| crystal | system | theory | remark | result |
|---|---|---|---|---|
| Si(100)-(2×1) bearing one H and one OH per dimer, with the OH groups lined up along one side of the row | etch step (*Si)2(*SiH)Si(OH) + H2O(g) + H2O(g) → (*Si)(*SiH)Si(OH)2 + *SiH + H2O(g) (H2O breaking the Si-Si back bond, with a second H2O as the proton's relay), 1.18 nm² supercell | RPBE//r2SCAN+rVV10 | not checked against measurements | co-adsorption energy of both molecules before reaction (negative if bound) -0.54 eV; reaction energy (from the separated reactants to the separated products) 0.19 eV; reaction energy (from the separated reactants to the separated products, at the best site found) 0.08 eV; reaction energy (from the separated reactants to the adsorbed products, before desorption) 0.18 eV |
| OH-terminated SiO$_{2}$(101) (α-cristobalite, single silanols, 4.9 OH nm⁻²) | etch step (*O)2ZrF2 + HF(g) + H2O(g) → (*O)ZrF3···*OH + H2O(g) (HF adding across the Zr-O back bond, with H2O as the proton's relay; once the site has reacted with 1 HF; Zr in place of the reacting Si atom; the site also has a dative bond to *OH), cell area 1.63 nm² | r2SCAN+rVV10 | not checked against measurements; a lower adsorbed state, with the proton already passed, may exist | co-adsorption energy of both molecules before reaction (negative if bound) -1.82 eV |
| fluorinated monoclinic HfO2(-111), with 18.3 F per nm² | etch step *HfF5 + *O + HF(g) + H2O(g) → *HfF5-F + *O-H + H2O(g) (HF splitting its H-F bond over HfF5 and O, with H2O as the proton's relay), 1.31 nm² cell | HSE06-D3(BJ)//r2SCAN+rVV10 | not checked against measurements; the surface is metastable, as it has a lower form | co-adsorption energy of both molecules before reaction (negative if bound) -1.78 eV |
| amorphous Si3N4 with 4.3 F and 4.3 NH per nm² | etch step (*N)SiF3 + HF(g) + NH3(g) → *NH + NH3(g) + SiF4(g) (HF breaking the last Si-N back bond, with NH3 as the proton's relay; once the site has reacted with 2 HF), at the Si that starts bonded to F at 1.57, F at 1.58, F at 1.58 and N at 1.67 Å, whose 1.67 Å bond breaks, 1.16 nm² cell | rev-vdW-DF2//r2SCAN+rVV10 | not checked against measurements; one patch of a glass that a learned potential made; one site of one small amorphous model; the surface is metastable, as it has a lower form | co-adsorption energy of both molecules before reaction (negative if bound) -1.31 eV |
| Si0.5Ge0.5(100)-(2×1), with one H on each dimer atom | etch step (*Ge)2(*GeH)SiF + HF(g) + H2O(g) → (*Ge)2SiF2 + *GeH2 + H2O(g) (HF breaking the Si-Ge dimer bond, with H2O as the proton's relay), at a site where one Si atom starts bonded to F at 1.61, Ge at 2.38, Ge at 2.39, Ge at 2.45 Å, 1.22 nm² cell | rev-vdW-DF2//r2SCAN+rVV10 | not checked against measurements; one random arrangement of the alloy | co-adsorption energy of both molecules before reaction (negative if bound) -0.80 eV; reaction energy (from the separated reactants to the separated products) -1.29 eV; reaction energy (from the separated reactants to the adsorbed products, before desorption) -1.47 eV; desorption energy of the gaseous product 0.18 eV |
| Ge(111):H (1 H per top Ge) | etch step (*Ge)3GeH + HF(g) + H2O(g) → (*Ge)3GeF + H2(g) + H2O(g) (HF replacing H, with H2O as the proton's relay), cell area 1.25 nm² | r2SCAN+rVV10 | not checked against measurements | co-adsorption energy of both molecules before reaction (negative if bound) -0.72 eV; reaction energy (from the separated reactants to the separated products) -0.40 eV; reaction energy (from the separated reactants to the adsorbed products, before desorption) -0.76 eV; desorption energy of both gaseous products 0.36 eV |
| AlN(10$\bar{1}$0) with NH$_{2}$ on every surface Al and H on every surface N, one per atom | reaction N-AlMe2* + NH3 + NH3 → N-AlMe(NH2)* + CH4 + NH3 (co-reactant's ligand exchange; following N-H* + AlMe3 → N-AlMe2* + CH4; the grafted Al is bonded to one N and one NH2 of the surface), 0.93 nm² supercell | RPBE//r2SCAN+rVV10 | not checked against measurements | co-adsorption energy of both molecules before reaction (negative if bound) 0.00 eV; reaction energy (from the separated reactants to the separated products) -1.05 eV; reaction energy (from the separated reactants to the separated products, at the best site found) -1.06 eV; reaction energy (from the separated reactants to the adsorbed products, before desorption) -0.95 eV; desorption energy of both gaseous products -0.10 eV |
| chlorinated rutile TiO2(110), with 2.6 terminal Cl and 2.6 bridging Cl per nm² | etch step *TiCl2 + *O + HF(g) + HF(g) → *TiCl2-F + *O-H + HF(g) (HF splitting its H-F bond over TiCl2 and O, with a second HF as the proton's relay), at a site where one Ti atom starts bonded to O at 1.83, O at 1.84, O at 1.96, O at 2.01, Cl at 2.47, Cl at 2.50 Å, 1.15 nm² cell | RPBE//r2SCAN+rVV10 | not checked against measurements; includes the strain of a crowded layer; sensitive to the slab's thickness | co-adsorption energy of both molecules before reaction (negative if bound) -0.43 eV |